Calculated properties

[r2SCAN+U] Cr12Cs4Ni8O48RbTl3 in R3: B_0 = 55 GPa
[r2SCAN+rVV10] AgZn2InTe4 (silver zinc indium telluride) in I-42m, (001) slab: surface energy = 0.5 J/m2
[DFT-r2SCAN] BaSrSn in Pnma: B_0 = 26 GPa
[DFT-HSE06] B2CaHfO6 in R-3: calculated band gap = 7.0 eV
[DFT-r2SCAN] Sc3BiSb2 (scandium bismuth antimonide) in P-3m1: elastic shear modulus = 39 GPa, Young modulus = 98 GPa
[r2SCAN+U] K2NiO2 (potassium nickel oxide) in Immm: mass per unit volume = 3.85 g/cc, energy above the lowest-energy combination of other phases = 29 meV/atom
[HSE06+D3] HfI2 (hafnium iodide) in P63/mmc: formation energy = -0.9 eV per atom
[DD-r2SCANH with spin-orbit coupling] CsSbS2 in C2/c: calculated band gap = 3.1 eV